Ni2Cu13 [#2], neutral C interstitial, simulation box of 30 atoms
functional: MS-PBEl
density of states N(E) averaged over approximately E_F ± 0.4 eV: 0.411 states/eV per atom

RuPtCuAl6 [#99]
functional: BEEF-vdW
density of states N(E) averaged over approximately E_F ± 0.4 eV: 0.406 states/eV per atom

NbSnS3Se [#156], As at the S position (site 6 of 6), sublattice concentration 1/18
functional: r2SCAN+D3(BJ)+SOC
density of states N(E) averaged over approximately E_F ± 0.4 eV: 0.327 states/eV per atom

Ca2MgGa3Al4 [#115], neutral Mg-on-Ca antisite, simulation box of 30 atoms
functional: DFT-HSE06
density of states N(E) averaged over approximately E_F ± 0.4 eV: 0.232 states/eV per atom

In3Se2 [#166], S at the Se position, sublattice concentration 1/14
functional: PBEsol+D3(BJ)
density of states N(E) averaged over approximately E_F ± 0.4 eV: 0.267 states/eV per atom

CaC6 [R-3m], Zr substituting for Ca, 1 in 8
functional: vdW-DF2
density of states N(E) averaged over approximately E_F ± 0.4 eV: 0.195 states/eV per atom

Mg2AuAg [P4/mmm], neutral Au vacancy, 32-atom cell
functional: DFT-HSE06
density of states N(E) averaged over approximately E_F ± 0.4 eV: 0.246 states/eV per atom

TiNiAl5 [#8]
functional: DFT-HSE06
density of states N(E) averaged over approximately E_F ± 0.4 eV: 0.369 states/eV per atom

Nb2AlC MAX phase [#194]
functional: DFT-PBEsol
density of states N(E) averaged over approximately E_F ± 0.4 eV: 0.369 states/eV per atom

Cu11Ga3 [#6], neutral vacancy on the Cu sublattice (site 4 of 6), simulation box of 28 atoms
functional: HSE12s
density of states N(E) averaged over approximately E_F ± 0.4 eV: 0.241 states/eV per atom

beta-ZrSi, Zn at the Si position, sublattice concentration 1/12
functional: DFT (LDA)
density of states N(E) averaged over approximately E_F ± 0.4 eV: 0.357 states/eV per atom

Cu2NiAsS4 [#121], Zn at the Cu position, sublattice concentration 1/8
functional: r2SCAN+rVV10
density of states N(E) averaged over approximately E_F ± 0.4 eV: 0.499 states/eV per atom